First-principles data

a (110)-oriented PtNiSi surface in F-43m, #216 (d_slab = 7.8 Å) was studied in GGA-PBE, where its surface energy σ equals 1.47 J/m2. a (001)-oriented alpha-cristobalite GeO2 surface (d_slab = 7.2 Å) was studied in r²SCAN, where its ionization energy equals 8.33 eV.